Simulation summary

| Crystal | Space group | Method | Result |
|---|---|---|---|
| KLiMgTe2 | I-4m2 | HSEsol | theoretical min. direct gap 3.16 eV; density ρ 3.58 g/cm3; energy relative to the most stable decomposition products -19 meV/atom |
| PaMn2P2 | Pnma | r2SCAN meta-GGA | E_form -0.81 eV/atom |
| Pd4BiSb12 | Im-3 | r2SCAN meta-GGA | density ρ 8.02 g/cm3; energy relative to the most stable decomposition products 73 meV/atom; atomization energy per atom 3.07 eV/atom; density of states at the Fermi level 0.56 per eV per atom |
| Li2CaC3 | I4/mmm | r²SCAN+rVV10 | E_form -0.20 eV/atom |
| KTiF3 | Pnma | r²SCAN+U | volume 14.8 Å³/atom |
| Pr2Ti2O5S2 | I4/mmm | r2SCAN meta-GGA | volume 15.9 Å³/atom |
| Li3Cr2O5 | C2 | r2SCAN meta-GGA | magnetic moment per atom 0.00 Bohr magnetons per atom |
| HoS | Fm-3m | r2SCAN meta-GGA | density ρ 8.00 g/cm3; energy relative to the most stable decomposition products -34 meV/atom; density of states at the Fermi level 0.42 per eV per atom |